formula	system	functional	distance from K to O (the nearest O) [Å]	stretching force constant between K and O (the nearest O) [eV/Å²]	distance from K to O (the 2nd to 3rd nearest O) [Å]	stretching force constant between K and O (the 2nd to 3rd nearest O) [eV/Å²]	distance from K to O (the 4th nearest O) [Å]	stretching force constant between K and O (the 4th nearest O) [eV/Å²]
β-Ga2O3	K-on-Ga substitution (K_Ga), octahedral Ga site, charge -2	r2SCAN meta-GGA	2.29	6.6	2.38	5.0	2.43	3.8